Relaxed structures from a DFT study of an O vacancy near the interface of Al2O3 on In0.5Ga0.5As(110)

They can include metastable forms and reference structures, such as a clean host or a free molecule. Learned potentials proposed many of the starting structures, and made any amorphous part.

A periodic cell (Al60As54Ga30H4In24O89), relaxed in r2SCAN:
261
Lattice="11.849 0 0 0 12.4576 0 0.4713 -0.3127 30.4117" pbc="T T T"
As 1.694 4.106 0.095
As 7.543 8.218 0.073
As 1.625 8.219 0.158
As 1.653 12.431 0.284
As 7.846 4.139 0.411
Ga 3.113 6.178 0.439
Ga 9.162 6.378 0.36
Ga 9.094 1.905 0.631
Ga 8.985 10.052 0.748
Ga 2.81 2.083 0.823
Ga 2.76 10.288 0.755
As 7.756 12.277 0.806
H 8.551 12.318 2.095
In 0.273 4.125 2.32
In 0.302 8.2 2.428
In 6.162 8.175 2.355
In 6.153 4.166 2.482
As 4.474 6.171 2.525
As 10.477 6.179 2.46
As 4.46 10.211 2.531
In 0.207 12.358 2.48
As 10.524 2.03 2.605
As 4.494 2.11 2.594
As 10.496 10.24 2.65
In 5.859 12.376 2.683
As 1.743 4.111 4.541
As 7.676 8.232 4.526
Ga 9.042 2.008 4.625
As 7.706 4.099 4.594
Ga 3.175 6.152 4.622
Ga 9.082 6.177 4.556
As 1.783 8.208 4.596
Ga 3.128 10.284 4.637
Ga 9.03 10.309 4.647
As 1.785 12.382 4.593
Ga 3.109 2.047 4.669
As 7.633 12.392 4.651
In 0.155 4.093 6.637
In 6.102 8.226 6.643
In 0.171 -0.061 6.667
As 4.483 2.026 6.735
As 10.409 2.007 6.694
In 6.108 4.09 6.693
As 4.498 6.154 6.701
As 10.401 6.163 6.666
In 0.151 8.236 6.651
As 4.506 10.309 6.684
As 10.408 10.324 6.694
In 6.082 -0.052 6.764
Ga 3.102 6.168 8.748
As 1.737 8.246 8.741
As 7.691 8.241 8.74
Ga 3.115 10.317 8.734
As 1.75 -0.059 8.762
As 7.685 -0.052 8.826
Ga 3.1 2.033 8.804
Ga 9.058 2.017 8.79
As 1.725 4.098 8.753
As 7.689 4.087 8.789
Ga 9.053 6.167 8.769
Ga 9.047 10.327 8.763
As 4.482 6.16 10.797
In 6.084 8.229 10.821
In 12.003 8.253 10.843
As 4.506 10.319 10.769
As 10.389 10.328 10.83
In 12.004 -0.053 10.852
In 6.063 -0.034 10.898
As 4.458 2.027 10.892
As 10.397 2.024 10.882
In 6.082 4.087 10.875
In 12.009 4.088 10.871
As 10.405 6.166 10.866
Ga 3.182 10.32 12.84
Ga 8.939 10.353 12.841
As 1.78 -0.088 12.92
As 1.781 4.093 12.946
Ga 3.135 6.17 12.859
Ga 9.024 6.174 12.945
As 7.637 8.229 12.935
As 1.779 8.255 12.897
As 7.614 -0.01 13.004
Ga 3.132 2.006 13.008
Ga 9.009 2.032 12.961
As 7.632 4.111 13
In 11.872 -0.11 14.865
In 11.97 8.334 14.941
As 10.279 10.293 14.859
As 4.598 10.396 14.852
As 10.469 2.05 14.98
In 12.056 4.106 15.04
As 4.397 6.166 14.975
As 10.448 6.181 15.001
In 6.023 8.217 15.027
In 6.023 4.087 15.114
As 4.464 2.003 15.155
In 6.25 0 15.297
Ga 2.631 6.469 16.689
Ga 3.064 10.346 16.733
As 1.623 -0.078 16.926
Ga 8.922 10.273 16.922
Ga 2.807 2.045 17.025
As 7.926 3.846 16.989
Ga 9.021 6.037 17.015
As 1.421 8.519 17.144
As 7.573 8.073 17.172
Ga 9.594 1.785 17.308
As 1.505 4.277 17.33
As 7.813 -0.012 17.439
H 4.041 10.497 17.973
H 7.15 3.993 18.284
O 3.583 6.635 18.34
O 10.315 9.984 18.299
O 10.815 2.825 18.469
O 3.391 1.446 18.919
O 9.963 5.546 18.882
O 10.456 0.487 19.043
Al 11.329 4.442 19.116
O 4.962 4.059 19.159
Al 10.957 11.342 19.219
Al 2.088 0.139 19.298
Al 3.767 5.275 19.415
Al 3.835 7.836 19.6
Al 7.017 8.43 19.625
O 5.139 9.011 19.582
Al 9.715 9.094 19.731
O 8.023 9.863 19.693
O 0.767 11.182 19.74
O 8.738 7.652 19.898
Al 11.155 1.821 19.975
Al 4.003 2.678 20.015
O 6.243 11.557 20.076
O 1.093 1.361 20.288
O 2.752 4.078 20.255
Al 8.982 6.019 20.279
Al 4.831 10.602 20.324
O 3.173 11.265 20.254
O 5.917 2.293 20.437
Al 6.222 4.009 20.417
O 0.685 5.697 20.438
O 2.268 8.355 20.372
Al 1.853 10.1 20.546
O 7.326 5.379 20.559
O 4.486 6.488 20.551
O 11.261 8.537 20.679
Al 6.288 0.665 20.773
O 10.922 3.602 20.763
O 10.042 10.738 20.776
Al 8.071 11.186 20.776
Al 0.757 7.388 20.931
O 8.021 0.514 21.117
O 6.665 7.937 21.405
Al 1.636 4.607 21.519
Al 5.907 6.313 21.63
O 10.653 1.178 21.699
O 3.524 2.15 21.705
Al 1.834 1.784 21.82
O 5.419 4.491 21.941
O 9.801 5.922 21.908
Al 11.143 9.938 21.99
O 5.209 0.406 22.088
O 4.946 10.173 22.103
Al 8.993 1.394 22.236
O 1.153 9.958 22.166
Al 10.199 4.19 22.278
O 7.73 10.473 22.409
O 8.73 3.127 22.624
O 1.106 3.197 22.55
Al 6.422 9.246 22.56
O 2.588 5.434 22.747
O 0.534 7.071 22.746
O 1.4 0.49 22.979
Al 4.799 1.969 23.019
Al 11.452 0.411 23.073
Al 10.594 7.131 23.054
O 5.166 6.585 23.202
O 10.387 8.865 23.202
Al 4.724 11.591 23.237
O 11.005 11.233 23.314
Al 4.288 5.022 23.36
O 8.912 0.424 23.718
Al 1.932 9.658 23.727
O 11.104 4.391 23.775
O 2.853 8.174 23.846
O 6.425 1.956 23.904
Al 1.926 6.611 23.955
Al 7.918 11.38 23.965
Al 7.576 3.287 24.12
O 4.252 3.416 24.08
O 3.185 10.877 24.143
O 4.071 0.723 24.18
O 6.097 8.732 24.197
O 6.217 11.668 24.195
Al 0.443 3 24.345
O 11.162 1.554 24.381
Al 4.489 7.647 24.425
Al 2.327 0.574 24.507
Al 10.68 10.029 24.614
O 6.933 4.756 24.657
O 10.092 6.704 24.685
O 3.554 6.027 24.935
O 0.664 9.683 24.927
O 2.041 2.243 24.979
O 8.827 10.264 24.972
Al 9.486 1.258 25.229
Al 5.953 0.645 25.287
Al 11.204 5.334 25.34
O 8.804 2.898 25.358
O 0.872 6.4 25.442
Al 3.662 2.805 25.62
O 12.069 3.841 25.914
Al 6.516 8.512 25.916
O 7.678 0.438 25.959
Al 3.304 11.018 25.977
O 2.042 -0.201 26.053
O 7.495 7.02 26.102
O 4.782 8.18 26.15
Al 9.243 7.035 26.218
Al 6.827 5.311 26.288
O 4.907 11.472 26.324
O 4.995 1.813 26.358
O 10.735 10.305 26.39
Al 3.741 5.617 26.667
O 2.949 3.999 26.78
O 2.49 9.713 26.841
Al 0.628 9.962 26.777
Al 8.939 10.11 26.798
O 10.058 1.347 26.878
O 10.189 5.694 26.87
O 7.098 9.824 26.939
O 5.341 5.425 27.063
Al 8.958 3.043 27.154
Al 1.132 6.815 27.198
Al 1.284 3.69 27.34
O 9.408 8.386 27.339
O 7.711 4.31 27.483
O 2.858 6.965 27.46
Al 3.699 8.567 27.547
O 12.11 8.29 27.621
Al 7.895 0.335 27.723
Al 5.724 10.741 27.715
Al 1.753 0.323 27.835
O 0.932 1.966 27.827
O 0.474 11.478 27.944
O 0.68 5.29 28.03
O 9.045 11.463 27.998
Al 4.953 1.226 28.103
Al 11.071 1.836 28.21
O 6.26 -0.118 28.316
O 3.387 0.57 28.254
O 8.007 1.985 28.255
O 10.39 3.469 28.262
Al 10.781 5.192 28.504
O 4.7 9.592 28.51
Al 10.629 8.345 28.649
Al 10.707 11.516 28.776
Al 6.943 3.322 28.863
O 5.416 2.583 29.055
O 10.693 0.722 29.502
O 10.623 9.881 29.514
H 4.654 5.913 29.703

A periodic cell (Al60As54Ga30H4In24O89), relaxed in r2SCAN:
261
Lattice="11.849 0 0 0 12.4576 0 0.4713 -0.3127 30.4117" pbc="T T T"
As 1.732 8.253 0.149
As 7.373 8.315 0.136
As 2.01 4.14 0.249
Ga 9.282 6.733 0.159
As 1.775 12.437 0.244
As 7.963 4.28 0.341
Ga 3.327 6.357 0.478
Ga 9.057 1.982 0.603
Ga 8.949 10.052 0.704
Ga 2.882 10.293 0.748
Ga 3.04 2.006 0.816
As 7.778 12.325 0.802
H 8.632 12.358 2.052
In 0.213 4.2 2.285
In 6.284 4.221 2.398
As 10.458 6.277 2.368
In 0.349 8.236 2.405
In 6.176 8.242 2.432
In 0.244 12.384 2.419
As 10.554 2.056 2.541
As 4.615 2.154 2.636
As 4.561 6.192 2.588
As 4.489 10.273 2.59
As 10.521 10.271 2.585
In 5.943 12.399 2.707
As 1.751 4.15 4.48
Ga 9.139 6.218 4.522
As 7.735 8.275 4.55
As 1.794 -0.025 4.562
Ga 3.13 2.086 4.646
Ga 9.098 2.052 4.604
As 7.761 4.138 4.566
Ga 3.187 6.183 4.624
As 1.811 8.25 4.584
Ga 9.102 10.343 4.628
As 7.709 -0.033 4.66
Ga 3.134 10.34 4.651
In 0.187 4.125 6.607
In 0.184 8.261 6.643
In 6.133 8.26 6.638
In 0.198 -0.023 6.651
In 6.114 -0.017 6.744
As 10.441 2.043 6.684
As 4.507 2.062 6.711
In 6.143 4.121 6.654
As 4.527 6.183 6.69
As 10.434 6.193 6.65
As 4.533 10.345 6.68
As 10.452 10.353 6.689
As 1.778 -0.032 8.745
As 1.754 4.123 8.727
Ga 3.133 6.192 8.738
Ga 9.077 6.19 8.749
As 1.768 8.27 8.732
As 7.714 8.266 8.737
Ga 3.143 10.343 8.727
Ga 9.07 10.353 8.748
As 7.707 -0.025 8.815
Ga 9.077 2.045 8.771
Ga 3.128 2.058 8.788
As 7.707 4.113 8.765
In 0.174 -0.033 10.831
In 0.179 4.108 10.843
As 4.502 6.179 10.791
As 10.424 6.185 10.849
In 6.104 8.248 10.813
In 0.173 8.273 10.827
As 4.526 10.338 10.765
As 10.407 10.348 10.819
In 6.083 -0.016 10.886
As 4.477 2.045 10.881
As 10.416 2.044 10.86
In 6.101 4.106 10.852
Ga 3.145 6.185 12.848
Ga 3.193 10.336 12.829
Ga 8.957 10.366 12.832
As 1.788 -0.074 12.907
Ga 9.023 2.045 12.936
As 1.793 4.106 12.927
Ga 9.041 6.187 12.928
As 7.653 8.242 12.927
As 1.791 8.271 12.887
As 7.629 0.003 12.994
Ga 3.143 2.018 12.995
As 7.646 4.124 12.979
As 4.607 10.407 14.841
In 11.88 -0.104 14.856
In 11.988 8.345 14.936
As 10.289 10.298 14.857
As 10.476 2.057 14.955
In 12.064 4.111 15.019
As 4.402 6.173 14.966
As 10.461 6.191 14.985
In 6.027 8.226 15.01
As 4.466 2.005 15.148
In 6.021 4.09 15.082
In 6.261 0.007 15.287
Ga 2.637 6.464 16.685
Ga 3.084 10.354 16.731
As 1.621 -0.086 16.927
Ga 8.922 10.268 16.917
Ga 2.806 2.034 17.025
As 7.914 3.855 16.959
Ga 9.014 6.044 16.98
As 1.443 8.524 17.141
As 7.563 8.077 17.162
Ga 9.574 1.799 17.268
As 1.503 4.271 17.316
As 7.816 -0.013 17.436
H 4.068 10.519 17.964
H 7.129 4.007 18.246
O 3.578 6.609 18.346
O 10.299 9.961 18.307
O 10.815 2.792 18.434
O 3.378 1.428 18.927
O 9.95 5.523 18.85
O 10.444 0.462 19.054
Al 11.316 4.414 19.075
O 4.947 4.035 19.174
Al 10.942 11.321 19.224
Al 2.078 0.122 19.302
Al 3.747 5.249 19.424
Al 3.822 7.81 19.605
Al 6.996 8.413 19.625
O 5.123 8.989 19.584
Al 9.693 9.076 19.739
O 8.003 9.845 19.711
O 0.751 11.155 19.744
O 8.712 7.631 19.873
Al 11.148 1.797 19.961
Al 3.987 2.656 20.028
O 6.224 11.541 20.093
Al 8.95 5.994 20.233
O 1.085 1.332 20.304
O 2.73 4.051 20.26
Al 4.816 10.579 20.33
O 3.161 11.245 20.251
Al 6.201 3.978 20.435
O 0.676 5.678 20.441
O 2.254 8.335 20.372
O 5.896 2.263 20.451
O 7.303 5.348 20.547
Al 1.845 10.08 20.546
O 4.463 6.463 20.565
O 10.91 3.575 20.721
O 11.23 8.502 20.699
Al 6.258 0.639 20.813
O 10.027 10.723 20.782
Al 8.048 11.166 20.796
Al 0.748 7.367 20.926
O 7.997 0.492 21.132
O 6.648 7.909 21.409
Al 1.611 4.579 21.527
Al 5.885 6.287 21.643
O 10.645 1.162 21.7
O 3.513 2.143 21.723
Al 1.825 1.769 21.837
O 9.773 5.912 21.852
O 5.405 4.463 21.96
Al 11.141 9.953 21.991
O 5.162 0.374 22.116
O 4.923 10.142 22.107
Al 8.986 1.364 22.238
Al 10.172 4.178 22.213
O 1.148 9.943 22.167
O 7.702 10.451 22.427
O 8.723 3.102 22.614
O 1.093 3.171 22.566
Al 6.401 9.218 22.567
O 2.574 5.408 22.749
O 0.51 7.065 22.741
O 1.402 0.49 23.019
Al 10.551 7.172 22.953
Al 11.459 0.412 23.071
Al 4.762 1.943 23.054
O 5.147 6.551 23.219
O 10.365 8.892 23.184
O 11.018 11.237 23.329
Al 4.682 11.553 23.256
Al 4.267 4.987 23.38
O 8.887 0.381 23.713
O 11.127 4.423 23.658
Al 1.918 9.624 23.732
O 2.843 8.138 23.847
O 6.403 1.919 23.899
Al 1.916 6.587 23.945
Al 7.884 11.345 23.997
Al 7.561 3.242 24.112
O 4.229 3.391 24.128
O 4.019 0.717 24.223
O 6.086 8.696 24.204
O 3.186 10.818 24.157
O 6.173 11.631 24.216
O 11.143 1.548 24.378
Al 0.382 3.019 24.401
Al 4.475 7.621 24.439
Al 2.274 0.636 24.574
O 10.027 6.746 24.589
Al 10.676 10.025 24.622
O 6.951 4.722 24.654
O 0.653 9.644 24.933
O 1.982 2.303 25.05
O 3.536 5.978 24.954
O 8.822 10.237 24.989
Al 11.155 5.43 25.131
Al 9.486 1.186 25.212
Al 5.938 0.613 25.301
O 8.77 2.804 25.352
O 0.863 6.359 25.419
Al 3.651 2.78 25.687
O 11.738 3.878 25.916
Al 6.505 8.468 25.925
O 7.65 0.364 25.971
Al 3.272 10.995 25.969
O 2.044 -0.192 26.101
O 7.511 6.992 26.089
Al 9.256 7.055 26.194
O 4.761 8.171 26.156
Al 6.848 5.28 26.284
O 5.048 1.811 26.368
O 10.736 10.286 26.402
O 4.859 11.467 26.369
Al 3.769 5.59 26.683
O 10.281 5.755 26.776
Al 0.611 9.89 26.802
Al 8.941 10.05 26.822
O 10.05 1.2 26.856
O 2.474 9.691 26.85
O 7.077 9.787 26.941
O 3.083 3.928 26.959
Al 8.856 2.902 27.138
O 5.378 5.493 27.067
Al 1.142 6.725 27.212
O 9.422 8.355 27.348
O 7.684 4.221 27.455
Al 11.228 4.506 27.493
O 2.863 6.924 27.466
O 12.122 8.209 27.618
Al 3.675 8.542 27.563
Al 7.871 0.244 27.738
Al 5.704 10.697 27.723
Al 1.759 0.298 27.924
O 0.951 1.997 28.005
O 0.477 11.444 27.97
O 9.016 11.387 28.026
Al 5.002 1.239 28.109
O 0.892 5.118 28.067
O 3.353 0.835 28.239
Al 11.064 1.711 28.182
O 10.283 3.303 28.228
O 6.229 -0.165 28.345
O 7.956 1.893 28.279
Al 1.937 3.55 28.299
O 4.671 9.57 28.533
Al 10.646 8.185 28.714
Al 10.691 11.436 28.78
Al 6.975 3.302 28.921
O 5.437 2.569 29.121
O 10.684 0.643 29.499
O 10.613 9.806 29.505
H 4.83 5.992 29.714

A periodic cell (Al60As54Ga30H4In24O89), relaxed in r2SCAN:
261
Lattice="11.849 0 0 0 12.4576 0 0.4713 -0.3127 30.4117" pbc="T T T"
As 1.779 3.957 0.121
As 7.63 8.181 0.069
Ga 3.059 10.175 0.223
As 1.736 12.303 0.17
Ga 9.211 6.304 0.346
As 1.806 7.954 0.263
As 7.855 4.093 0.412
Ga 3.307 5.89 0.484
Ga 9.129 1.887 0.609
Ga 2.914 1.932 0.772
Ga 8.983 10.078 0.782
As 7.759 12.27 0.796
H 8.537 12.341 2.094
In 0.337 4.024 2.325
As 4.459 10.097 2.334
As 10.504 6.059 2.449
In 0.276 8.097 2.436
In 6.217 8.116 2.352
In 0.309 12.257 2.392
In 6.222 4.042 2.505
As 10.589 1.925 2.566
As 4.547 1.996 2.587
As 4.579 6.066 2.575
As 10.545 10.187 2.635
In 5.878 12.242 2.674
As 1.787 4.032 4.545
As 1.822 8.127 4.549
As 7.732 8.153 4.513
Ga 3.16 10.205 4.511
As 1.83 12.308 4.541
Ga 9.106 1.904 4.598
As 7.771 3.994 4.604
Ga 3.215 6.067 4.628
Ga 9.124 6.085 4.551
Ga 9.086 10.23 4.649
As 7.669 12.292 4.633
Ga 3.155 1.968 4.652
In 0.187 4.019 6.634
In 0.196 8.166 6.627
In 6.139 8.166 6.624
As 4.529 10.239 6.593
In 0.222 12.32 6.635
As 10.452 1.923 6.678
As 4.52 1.954 6.719
In 6.147 4.014 6.688
As 4.542 6.087 6.696
As 10.441 6.095 6.656
As 10.454 10.253 6.69
In 6.115 12.328 6.746
As 1.756 4.041 8.745
Ga 3.139 6.109 8.742
As 1.775 8.188 8.715
As 7.719 8.189 8.725
Ga 3.151 10.26 8.679
As 1.787 12.341 8.736
Ga 3.132 1.977 8.79
Ga 9.09 1.956 8.777
As 7.724 4.03 8.781
Ga 9.084 6.114 8.76
Ga 9.08 10.272 8.757
As 7.712 12.346 8.81
As 4.528 10.278 10.731
In 0.185 -0.095 10.832
As 4.511 6.119 10.792
In 0.182 8.211 10.819
In 6.109 8.192 10.811
As 10.418 10.287 10.821
In 6.085 -0.075 10.883
As 4.481 1.987 10.879
As 10.422 1.979 10.872
In 0.183 4.048 10.862
In 6.11 4.044 10.868
As 10.428 6.127 10.856
Ga 3.198 10.295 12.813
Ga 8.959 10.33 12.833
As 1.798 -0.112 12.906
As 1.795 4.071 12.939
Ga 3.158 6.144 12.856
Ga 9.038 6.147 12.94
As 1.798 8.228 12.876
As 7.655 8.208 12.926
As 7.629 -0.037 12.989
Ga 3.149 1.986 12.998
Ga 9.03 2.003 12.962
As 7.653 4.082 12.992
As 4.598 10.383 14.838
In 11.891 -0.119 14.863
In 11.965 8.313 14.906
As 10.29 10.288 14.853
As 10.482 2.036 14.988
In 12.064 4.098 15.036
As 4.421 6.16 14.971
As 10.442 6.166 14.999
In 6.041 8.215 15.026
As 4.48 1.999 15.14
In 6.048 4.078 15.115
In 6.251 -0.011 15.279
Ga 2.641 6.471 16.676
Ga 3.045 10.329 16.716
As 1.643 -0.068 16.921
Ga 8.921 10.297 16.916
Ga 2.818 2.063 17.01
As 7.944 3.852 16.998
Ga 9.022 6.055 17.037
As 1.399 8.505 17.109
As 7.573 8.097 17.188
Ga 9.622 1.785 17.339
As 1.521 4.288 17.311
As 7.804 -0.001 17.422
H 4.014 10.431 17.958
H 7.15 3.992 18.282
O 3.583 6.682 18.334
O 10.297 10.045 18.309
O 10.839 2.88 18.471
O 3.388 1.485 18.911
O 9.962 5.592 18.89
O 10.446 0.55 19.03
Al 11.343 4.5 19.138
O 4.977 4.104 19.159
Al 10.935 11.398 19.239
Al 2.081 0.184 19.302
Al 3.789 5.329 19.412
Al 3.83 7.891 19.592
O 5.135 9.068 19.617
Al 7.007 8.48 19.651
Al 9.699 9.145 19.735
O 8.011 9.912 19.722
O 0.753 11.242 19.739
O 8.727 7.697 19.904
Al 11.156 1.879 19.981
Al 3.993 2.727 20
O 6.228 11.6 20.107
O 2.757 4.133 20.23
O 1.087 1.414 20.286
Al 8.985 6.065 20.296
O 2.248 8.406 20.338
O 3.162 11.303 20.257
Al 6.222 4.054 20.433
O 0.666 5.719 20.378
Al 4.818 10.647 20.379
O 5.901 2.337 20.455
O 4.507 6.546 20.537
Al 1.829 10.147 20.547
O 7.328 5.425 20.569
O 11.247 8.61 20.646
Al 6.273 0.71 20.796
O 10.91 3.637 20.771
O 10.025 10.8 20.8
Al 8.052 11.228 20.815
Al 0.724 7.429 20.86
O 8.01 0.562 21.121
O 6.668 7.996 21.432
Al 1.646 4.667 21.502
Al 5.91 6.366 21.639
O 10.649 1.205 21.699
O 3.502 2.194 21.685
Al 1.808 1.845 21.829
O 9.814 5.962 21.916
O 5.422 4.543 21.953
Al 11.123 9.975 22.006
O 5.201 0.45 22.118
Al 8.99 1.44 22.232
O 1.127 10.014 22.166
O 4.931 10.23 22.156
Al 10.207 4.232 22.294
O 7.694 10.535 22.458
O 8.723 3.176 22.612
O 1.104 3.272 22.551
O 0.533 7.13 22.642
Al 6.401 9.287 22.602
O 2.628 5.509 22.686
O 1.382 0.541 22.977
Al 4.759 2.035 22.997
Al 11.442 0.441 23.083
Al 10.626 7.149 23.092
O 5.174 6.65 23.205
O 10.39 8.891 23.221
Al 4.697 11.654 23.293
Al 4.29 5.086 23.371
O 10.988 11.264 23.357
O 8.89 0.474 23.716
Al 1.894 9.689 23.727
O 11.061 4.397 23.811
O 2.852 8.232 23.827
O 6.425 2.057 23.856
Al 1.903 6.652 23.896
Al 7.89 11.44 24.017
Al 7.592 3.38 24.095
O 4.226 3.466 24.076
O 3.116 10.947 24.149
O 4.047 0.795 24.181
O 6.066 8.788 24.246
O 6.182 11.759 24.276
O 11.149 1.597 24.38
Al 0.417 3.065 24.378
Al 4.462 7.686 24.44
Al 2.306 0.603 24.514
Al 10.674 10.036 24.648
O 6.894 4.803 24.669
O 10.043 6.734 24.699
O 3.567 6.086 24.925
O 2.013 2.28 24.983
O 0.66 9.711 24.971
O 8.8 10.32 25.02
Al 6.042 0.85 25.201
Al 9.492 1.32 25.212
O 0.862 6.337 25.217
O 8.779 2.946 25.357
Al 11.261 5.41 25.369
Al 3.631 2.847 25.612
O 7.681 0.513 25.937
O 12.018 3.856 25.985
Al 6.486 8.524 25.951
Al 3.175 10.99 25.988
O 1.999 -0.162 26.061
O 7.449 7.028 26.128
Al 9.208 7.015 26.23
O 4.756 8.197 26.209
O 5.005 1.841 26.335
Al 6.752 5.332 26.308
O 10.702 10.172 26.446
O 4.778 11.201 26.405
Al 3.639 5.677 26.654
O 2.918 4.026 26.786
Al 8.897 10.084 26.83
O 10.036 1.359 26.866
O 10.168 5.695 26.889
O 2.42 9.692 26.93
Al 0.578 9.845 26.86
O 5.25 5.438 27.05
O 7.052 9.795 27.038
Al 8.917 3.077 27.151
Al 1.268 3.73 27.363
O 9.33 8.356 27.376
O 7.647 4.323 27.499
O 2.871 6.987 27.624
Al 3.678 8.587 27.566
Al 7.868 0.347 27.695
Al 1.718 0.334 27.838
Al 5.666 10.712 27.79
O 0.916 1.991 27.855
O 12.08 8.26 27.932
O 12.276 11.475 27.928
O 9.017 11.479 27.973
Al 4.938 1.237 28.069
O 3.369 0.602 28.209
Al 11.049 1.855 28.186
O 7.97 1.992 28.239
O 0.69 5.269 28.236
O 6.224 -0.122 28.278
O 10.337 3.466 28.276
Al 10.748 5.177 28.493
Al 1.331 6.943 28.492
Al 10.464 8.366 28.733
O 4.588 9.599 28.737
Al 10.675 11.534 28.756
Al 6.912 3.316 28.876
O 5.393 2.558 29.075
O 10.677 0.737 29.484
O 10.557 9.932 29.545
H 4.833 5.689 29.745
